crystal  space group  method  calculated smallest direct gap [eV]
CsAg2F7  Pmc21  HSE06  2.30
tetragonal Rb2TeBr6  -  HSE06  2.85
Ra2ThTiO6  Fm-3m  HSE06  4.46
PdSnI6  R3  HSE06  0.66